Calculated properties

Crystal  Space group  Case  Method  Remark  Mean atomic volume [Å^3/atom]
stannite-type Cu₂HgSiTe₄  -  -  HSE12  -  28.1
cubic Ca₂NF (calcium nitride fluoride)  Fd3̄m, No. 227  -  HSE06  -  15.5
Sn2Te2Se  C2/m  -  rVV10  -  31.2
Na4AuIBrCl  P2/m  -  rMS-RPBEl  -  29.5
trigonal ordered ZnSe₀.₁₂₅Te₀.₈₇₅  P3m1, No. 156  -  r2SCAN+rVV10  -  27.4
rhombohedral Pb₆CdSTe₆  R3m, No. 160  -0.75% biaxial strain in the (0001) plane  GFN1-xTB (tight binding)  -  28.9
monoclinic ordered Ta₁.₅Nb₀.₅C  Pm, No. 6  -  r2SCAN  -  13.9
trigonal HfZrTiS₆  P3m1, No. 156  +1.5% uniaxial strain along [11-20]  HSE06+D3(BJ)  -  20.4
rhombohedral ordered GaP₀.₈As₀.₂  R3m, No. 160  -  PBEsol  -  20.6
triclinic KSnSe₂S  P1̄, No. 2  -  PET-OMat-S (machine-learned potential)  doubtful: it relaxed to a cell whose proportions differ from the given one's by over 8%  32.7
tetragonal CoNiCu  P4mm, No. 99  -  HSE06  -  11.8
hexagonal SrIn₅  P6/mmm, No. 191  -  MACE-MPA-0 (machine-learned potential)  -  28.6
InAl4P5  I-4  -  HISS+SOC  -  21.2
NbAl3  Pm-3m  -  PET-OMAD-S (machine-learned potential)  -  15.5
L12 titanium trialuminide  -  -  vdW-DF3-opt2  -  15.7
Au6LiAg  Cmmm  +1.5% uniaxial strain along [010]  HSE06  -  17.1